The reaction [C6H5N]H* + Ru(EtCp)2 → [C6H5N]Ru(EtCp)* + EtCpH (Ru(EtCp)2 = bis(ethylcyclopentadienyl)ruthenium) at a full inhibitor layer of aniline (bound by aniline → C6H6N* + ½ H2; 3.9 per nm²), less one molecule per cell, on O-precovered Mo(110) (θ = 0.5 ML, threefold hollows, 2×1 structure) (surface cell area 1.82 nm²) was studied in r²SCAN+rVV10 (remark: not checked against measurements; from a constrained structure, not a true saddle), where its transition-state energy relative to the separated reactants equals 4.08 eV and its barrier height measured from the adsorbed state equals 4.89 eV.
Mo(CO)6 adsorbed on a full inhibitor layer of isopropanol (bound by iPrOH → C3H7O* + ½ H2; 5.0 per nm²) on TiN (100), bare (supercell area 1.78 nm², p_gas = 10 Pa) was studied in transition-state theory on rev-vdW-DF2//r²SCAN+rVV10 (remark: not checked against measurements; its electronic state is in doubt; with estimated vibrations), where its log10(θ) at adsorption-desorption equilibrium for the intact molecule, 250 °C, reactions ignored equals -10.2.
The reaction O-[C3H9Si]* + ZnEt2 → O-ZnEt* + [C3H9Si]Et (ZnEt2 = diethylzinc) at a full inhibitor layer of (dimethylamino)trimethylsilane (bound by SiMe3(NMe2) + H* → SiC3H9* + C2H7N; 2.7 per nm²) on a-Al2O3 with a surface OH coverage of 7.2 per nm² (supercell area 1.11 nm², p_gas = 10 Pa) was studied in transition-state theory on HSE06-D3(BJ)//r²SCAN+rVV10 (remark: not checked against measurements; one patch of a glass that a learned potential made; the slab has a lower form; with estimated vibrations), where its log10 of the net rate per site in s⁻¹ at 150 °C, for this reaction in the absence of competing ones equals -16.0, its log10 of the net rate per site in s⁻¹ at 250 °C, for this reaction in the absence of competing ones equals -13.1 and its log10 of the net rate per site in s⁻¹ at 350 °C, for this reaction in the absence of competing ones equals -11.1.
The reaction [C4H9S]* + HfCl4 → Cl* + [C4H9S]HfCl3 at a full inhibitor layer of butanethiol (bound by BuSH → C4H9S* + ½ H2; 6.5 per nm²), less one molecule per cell, on NiAl (110), bare (supercell area 0.92 nm², p_gas = 10 Pa) was studied in transition-state theory on r²SCAN+rVV10 (remark: not checked against measurements; a structure isn't fully relaxed; from a constrained structure, not a true saddle; the final products' energy is unknown; the reference layer relaxed to a lower form; the top may be a constrained point on the way into the layer; with estimated vibrations), where its log10 of the net rate per site in s⁻¹ at 150 °C, for this reaction in the absence of competing ones equals -36.8, its log10 of the net rate per site in s⁻¹ at 250 °C, for this reaction in the absence of competing ones equals -29.7 and its log10 of the net rate per site in s⁻¹ at 350 °C, for this reaction in the absence of competing ones equals -24.9.